## otherwise H-saturated 4H-SiC(000-1), reaction SiH2(g) → SiH2* (addition to dangling bonds; the Si atom bridges the two sites) at two neighbouring top atoms (bare C and bare C), 0.98 nm² supercell
rev-vdW-DF2//r2SCAN+rVV10 results
remark: not checked against measurements; a structure isn't fully relaxed
reaction energy relative to the separated reactants: -5.07 eV

## elementary reaction SiH3Cl* → SiH2Cl* + H* on Si-terminated MoSi2(112) (tetragonal phase) at a preadsorbed Si coverage of 16.9 nm⁻², supercell area of 1.24 nm²
optB88-vdW//rev-vdW-DF2 results
remark: not checked against measurements; the surface itself rearranges; the layer rearranges into a lower form than its reference; the layer has a lower arrangement that the search missed
reaction energy with each species adsorbed separately: -1.30 eV

## surface dissociation step SiH2Cl2* + * → SiHCl2* + H* on Si/Ti-terminated Ti5Si3(0001)
r2SCAN+rVV10//rev-vdW-DF2 results
remark: not checked against measurements; run without spin, with rev-vdW-DF2's change with spin added; the program warned about an electronic state
reaction energy with each species adsorbed separately: -1.27 eV

## amorphous HfO2 with 6.7 OH per nm², reaction [CH3O3S]* + Hf(NMe2)4 → NMe2* + [CH3O3S]Hf(NMe2)3* (Hf(NMe2)4 = tetrakis(dimethylamido)hafnium) at a full inhibitor layer of methanesulfonic acid (bound by MeSO3H + OH* → CH3SO3* + H2O; 4.2 per nm²), less one molecule per cell,, 1.19 nm² cell
rev-vdW-DF2//r2SCAN+rVV10 results
remark: not checked against measurements; in the adsorbed product the ligand only bridges to the surface; one patch of a glass that a learned potential made; the reference layer relaxed to a lower form
energy of the adsorbed products relative to the separated reactants: -0.33 eV